DFT results

Sb at a Si site of the [001] Σ5 (210) symmetric tilt grain boundary in C1 (CaF2-type) NiSi₂, replacing Si at the most compressed boundary site, coverage of one solute atom per 1.30 nm²
functional: r2SCAN meta-GGA
remark: not checked against measurements
segregation energy relative to a substitutional site in bulk NiSi₂ (negative = favorable segregation): -0.02 eV